DFT results

## Si/Ti-terminated TiSi(210) with one Ti atom 5.1 Å below the surface replaced by Zn, lattice parameters b < c < a
rev-vdW-DF2 results
remark: this method missed its lab check on pure metals
substitutional energy of Zn at the Ti site (μ_Zn and μ_Ti from the pure solids): 3.15 eV

## H in place of one Mo atom 2.4 Å below the Si-terminated hexagonal MoSi2(10-11) surface, H sits at the side of the vacancy, whose formation is included
rev-vdW-DF2 results
remark: this method missed its lab check on pure metals
E_sub(H_Mo), references ½ H2 gas and solid Mo: 2.95 eV
energy of the impurity at this site relative to the same kind of site 4.6 Å deep (negative means more stable here): -0.49 eV

## substitutional Rh atom in the top layer of W(110)
r2SCAN+rVV10 on rescaled rev-vdW-DF2 geometries results
remark: the same calculation in rev-vdW-DF2 missed its lab check on pure metals
substitutional energy of Rh at the W site (μ_Rh and μ_W from the pure solids): -0.38 eV
energy of the impurity at this site relative to the same kind of site 4.4 Å deep (negative means more stable here): -1.34 eV

## Ta at one Ti site 4.2 Å deep in the TiN(100) slab
BEEF-vdW on rescaled rev-vdW-DF2 geometries results
remark: the same calculation in rev-vdW-DF2 missed its lab check on pure metals; run without spin, though it may be magnetic
substitutional energy of Ta at the Ti site (μ_Ta and μ_Ti from the pure solids): 1.55 eV

## Ni/Si-terminated NiSi(010) with one Si atom 5.0 Å below the surface replaced by Ru, axis convention b < a < c
RPBE on rescaled rev-vdW-DF2 geometries results
remark: the same calculation in rev-vdW-DF2 missed its lab check on pure metals
substitutional energy of Ru at the Si site (μ_Ru and μ_Si from the pure solids): 2.56 eV

## Al-terminated NiAl(100) slab with one Ti atom substituted for Al in its uppermost atomic plane
r2SCAN+rVV10 on rescaled rev-vdW-DF2 geometries results
remark: the same calculation in rev-vdW-DF2 missed its lab check on pure metals; the clean slab may be magnetic
substitutional energy of Ti at the Al site (μ_Ti and μ_Al from the pure solids): 0.36 eV

## Al-terminated Al3Ti(110) slab with one Zr atom substituted for Al in its uppermost atomic plane
rev-vdW-DF2 results
remark: this method missed its lab check on pure metals
substitutional energy of Zr at the Al site (μ_Zr and μ_Al from the pure solids): 1.09 eV
energy of the impurity at this site relative to the same kind of site 5.4 Å deep (negative means more stable here): -0.11 eV

## Hf in place of one Si atom 5.4 Å below the Si-terminated C49-TiSi2(021) surface, axes a < c < b
RPBE on rescaled rev-vdW-DF2 geometries results
remark: the same calculation in rev-vdW-DF2 missed its lab check on pure metals; the real surface would probably be partly covered by its own adatoms
substitutional energy of Hf at the Si site (μ_Hf and μ_Si from the pure solids): 1.29 eV

## Si-terminated tetragonal WSi2(112) with one W atom 3.1 Å below the surface replaced by Zr
BEEF-vdW on rescaled rev-vdW-DF2 geometries results
remark: the same calculation in rev-vdW-DF2 missed its lab check on pure metals
substitutional energy of Zr at the W site (μ_Zr and μ_W from the pure solids): 0.06 eV
energy of the impurity at this site relative to the same kind of site 5.1 Å deep (negative means more stable here): -0.35 eV

## Mo(321) (stepped surface) with Ir on one top-plane Mo site
BEEF-vdW on rescaled rev-vdW-DF2 geometries results
remark: the same calculation in rev-vdW-DF2 missed its lab check on pure metals
substitutional energy of Ir at the Mo site (μ_Ir and μ_Mo from the pure solids): -0.76 eV
energy of the impurity at this site relative to the same kind of site 4.0 Å deep (negative means more stable here): -1.01 eV

## H substituting for one Sc atom at a depth of 4.8 Å in Sc-terminated ScSi(010), axes c < a < b, H sits at the side of the vacancy, whose formation is included
r2SCAN+rVV10 on rescaled rev-vdW-DF2 geometries results
remark: the same calculation in rev-vdW-DF2 missed its lab check on pure metals
E_sub(H_Sc), references ½ H2 gas and solid Sc: 3.21 eV

## Bi on Cu's site in amorphous Cu50Ta50, mean over sites
r²SCAN results
remark: not checked against measurements; a learned potential made the glass; only 2 sites gave a value
E_f of the substitutional defect relative to bulk Bi and bulk Cu: 1.55 eV

## H_Zr in ZrSi2(021) (Si-terminated, site depth 4.3 Å), axes c < a < b, H sits at the side of the vacancy, whose formation is included
rev-vdW-DF2 results
remark: this method missed its lab check on pure metals
E_sub(H_Zr), references ½ H2 gas and solid Zr: 4.59 eV
energy of the impurity at this site relative to the same kind of site 4.6 Å deep (negative means more stable here): 0.12 eV

## Pd at an Ti site in a-TiSi, site average
PBEsol on r2SCAN geometries results
remark: not checked against measurements; a learned potential made the glass
E_f of the substitutional defect relative to bulk Pd and bulk Ti: 0.45 eV

## Ga at an Zr site in a-Ru50Zr50, site average
r²SCAN results
remark: not checked against measurements; a learned potential made the glass; only 1 site gave a value
E_f of the substitutional defect relative to bulk Ga and bulk Zr: 0.63 eV

## Li at an Ta site in a-Ta50N32O18, site average
RPBE on r2SCAN geometries results
remark: not checked against measurements; a learned potential made the glass
E_f of the substitutional defect relative to bulk Li and bulk Ta: -0.41 eV

## W in place of one Si atom 2.6 Å below the Si/Ti-terminated Ti5Si3(0001) surface
rev-vdW-DF2 results
remark: this method missed its lab check on pure metals
substitutional energy of W at the Si site (μ_W and μ_Si from the pure solids): 2.80 eV